TiN (100), bare, reaction [C4H10O3P]* + Ru(chd)(CO)3 → [C4H10O3P]Ru(chd)(CO)2* + CO (Ru(chd)(CO)3 = tricarbonyl(1,3-cyclohexadiene)ruthenium) at a full inhibitor layer of butylphosphonic acid (bound by BuPO3H2 → PC4H10O3* + ½ H2; 5.6 per nm²), less one molecule per cell,, surface cell area 1.78 nm² | r2SCAN+rVV10 (remark: not checked against measurements; from a constrained structure, not a true saddle) | apparent barrier (transition state vs. separated reactants): 3.81 eV | surface reaction barrier starting from the adsorbed state: 4.40 eV
boron- and lanthanum-codoped wurtzite AlN, with 8.33% and 8.33% of cation sites occupied, respectively, 0 GPa, Al40B4La4N48 quasirandom supercell, single configuration | r2SCAN+rVV10 | mass density ρ: 3.763 g/cm³ | effective polar phonon frequency normal to the c axis: 561 cm-1 | effective polar-mode frequency along the c-axis: 548 cm-1
gas-phase dissociative electron attachment e⁻ + TiCl3(NEtMe) → TiCl2(NEtMe) + Cl⁻ | ωB97M-V//ωB97X-D3(BJ) (remark: not checked against measurements) | 0 K thermochemical limit for the reaction: 0.39 eV
clean W(110), reaction HfCl4 → HfCl3* + Cl* at a full inhibitor layer of trimethoxy(phenyl)silane (bound by SiPh(OMe)3 → SiC9H13O3* + ½ H2; 1.3 per nm²), surface cell area 1.48 nm², p = 10 Pa | transition-state theory on rev-vdW-DF2//r2SCAN+rVV10 (remark: not checked against measurements; with estimated vibrations) | Ea(from adsorbed state, 250 °C) in the Arrhenius rate law: 0.43 eV | base-10 logarithm of the unimolecular rate constant from the adsorbed state in s⁻¹ at 250 °C: 9.0 | log10 of the rate constant of the reverse reaction in s⁻¹ at 250 °C: 0.8 | log10 of the fraction of impinging molecules that react at 250 °C: 0.0
amorphous In-Ga-Zn oxide (In:Ga:Zn = 1:2:1), O atom (bonded to 1 In, 1 Ga and 2 Zn; 3.14 Å from the defect) at interstitial H (charge -1; as a hydroxyl; nearest metals Ga at 2.5 Å, Ga at 2.6 Å, Ga at 2.6 Å, Ga at 2.6 Å and In at 2.6 Å) | HSE06 on r2SCAN geometries (remark: such values missed their lab check; a learned potential made the glass; metals trap two of the electrons, and in HSE06 such forms are almost never as stable as charge +1) | ¹⁷O QCC (C_Q): -2.52 MHz
sinoite (disilicon dinitride oxide), Si-site vacancy, charge +1, spin 1/2, about C1 symmetry, nucleus: Si with 1 O at 1.62 Å and 3 N at 1.72 to 1.73 Å, 3.42 Å from the atom with the most spin | HSE06 hybrid DFT (remark: the state is in doubt; the isotropic part lacks core polarization) | smallest-magnitude principal value of the ²⁹Si hyperfine tensor: 6.66 MHz | ²⁹Si A-tensor principal component of second-largest magnitude: 7.22 MHz | silicon-29 hyperfine interaction along the principal axis of strongest coupling: 7.74 MHz
reaction in which peroxyacetic acid oxidizes the Si–Ge bond of Si(OSiH3)(GeH3)2-GeH3, a molecular model of SiGe underneath its native oxide, in water, microsolvated by 3 additional H2O, etchant at 1 M, multistep oxidative route, not the lowest identified | LC-ωPBE-D3(BJ)/SMD//B3LYP-D4 (remark: this method missed its lab check; ωB97M-V's barriers for Ge and SiGe are far above those from measured etch rates) | Gibbs free energy barrier at 25 °C (largest rise from the reactants or any preceding minimum): 115.5 kJ mol⁻¹
Ru(0001) with a quarter monolayer of atomic oxygen adsorbed at hcp hollows in a (2×2) arrangement, surface Ru atom (bonded to 9 Ru, and to Cl of the adsorbate; 1.2 Å below the adsorbate-free surface's top heavy atom; one of 2 alike) beside intact adsorbed MoO2Cl2, 0.99 nm⁻² coverage | r2SCAN on r2SCAN+rVV10 geometries (remark: at best metastable, as a reacted form is lower) | Bader effective charge of ruthenium in the ground state: 0.12 e | final-state Bader charge of Ru, including the core-hole charge: -0.18 e
dried amorphous SiO2, with strained, exposed Si and 1.4 free OH per nm², reaction [C6H5N]H* + MoCl5 → [C6H5N]MoCl4* + HCl at a full inhibitor layer of aniline (bound by aniline → C6H6N* + H*; 1.4 per nm²), less one molecule per cell,, 1.45 nm² cell, gas at 10 Pa | transition-state theory on optB88-vdW//r2SCAN+rVV10 (remark: not checked against measurements; one patch of a glass that a learned potential made; the slab has a lower form; with estimated vibrations) | log10(r_net / s⁻¹) per site at 250 °C, competing reactions neglected: -9.3 | log10(r_net / s⁻¹) per site at 400 °C, competing reactions neglected: -7.3 | log10(r_net / s⁻¹) per site at 550 °C, competing reactions neglected: -6.0
elementary step CH2NH* + * → CHNH* + H* on Cu(111) | optB88-vdW//rev-vdW-DF2 (remark: not checked against measurements) | ΔE_rxn (species adsorbed separately): 0.56 eV
gaseous SiCl2(OMe), name: dichloro(methoxo)silicon | PBE0-D3(BJ)//ωB97X-D3(BJ) (remark: not checked against measurements) | vertical ionization energy: 8.67 eV | adiabatic ionization energy: 7.35 eV | vertical EA: 1.31 eV | electron affinity (adiabatic): 2.43 eV | vertical electron detachment energy of the anion: 3.36 eV
gaseous IrS3⁻, triplet, anion of: iridium trisulfide | r2SCAN-D4//ωB97X-D3(BJ) (remark: the singlet is spin-contaminated, so the true gap is probably about twice this) | ΔE(triplet → singlet) excluding zero-point energy: 0.23 eV
monoclinic HfO2 [P21/c], Ti on Hf's site, net spin 0 μB at charge 0 and 1 μB at charge -1 | DD-r2SCAN (remark: the host also self-traps holes; such values missed their lab check) | vertical PL energy, valence band hole captured by the defect at q = -1: 3.00 eV | vertical hole photoionization energy of the defect in charge state 0: 5.13 eV
amorphous In-Ga-Zn oxide (In:Ga:Zn = 3:1:1), O atom (bonded to 3 In; 3.77 Å from the defect) at interstitial H (charge +1; as a hydroxyl; nearest metals In at 2.5 Å, In at 2.8 Å, In at 2.9 Å, In at 3.1 Å and In at 3.1 Å) | r2SCAN meta-GGA (remark: not checked against measurements; a learned potential made the glass; without the cell's charged background, about 0.2 eV higher per unit of positive charge; with the core hole its sign may differ) | initial-state O 1s core-level binding energy shift relative to the O average in the defect-free film: -0.42 eV | O 1s binding energy shift in the initial-state approximation, relative to the same atom without the defect: 0.25 eV
product complex of the gas-phase protolysis Ir(Me-amd)(CO)2 + N2H4 → Ir(NH2NH)(CO)2 + HMe-amd, singlet; HMe-amd: N,N'-dimethylacetamidine, Me-amd: N,N'-dimethylacetamidinate | r2SCAN-D4//ωB97X-D3(BJ) (remark: not checked against measurements) | relative enthalpy at 298 K (vs. separated reactants): -32.5 kJ mol⁻¹
Rh [Fm-3m], kink in the B step (close-packed, with a triangular microfacet) on the (111) surface, unreconstructed, from the vicinal (13 15 7) surface with kinks 9.3 Å apart and terraces 7.7 Å wide, for the Rh atom with 8 neighbours within 3.20 Å | DFT (PBEsol) | displacement u⊥ from the bulk lattice site (normal to the vicinal plane, positive outwards): -0.09 angstrom | average change from bulk in the lengths of bonds to neighboring atoms: -1.3 % | centroid of the occupied d-projected DOS with respect to EF: -2.47 eV